First-principles data

formula; space group; system; functional; result
Hf2Cu2Ga; P4/mbm; -; DFT (r2SCAN); volume 16.4 Å³/atom
Pt3AuZn4; P4/mmm; Fe(Pt) defect (site 2 of 2), 1/12 substitution; PBEsol+DMFT; "largest lasting moment of a d shell in the paramagnet 2.073 μB; largest instantaneous moment of a d shell 2.347 μB"
Ru5PdGa6; Immm; -; DFT (PBEsol); "density of states within about 0.4 eV of the Fermi level 0.668 states/eV per atom; shear modulus (Hill average) 97.42 GPa; Young's modulus (Hill average) 254.3 GPa; Poisson's ratio (Hill average) 0.305; longitudinal speed of sound in a polycrystal 5.728 km/s; transverse speed of sound in a polycrystal 3.033 km/s"
Ni2Cu4Al; R3m; (11-20) surface, 6.4 Å film; PET-OMat-S (machine-learned potential); surface energy 1.66 J/m2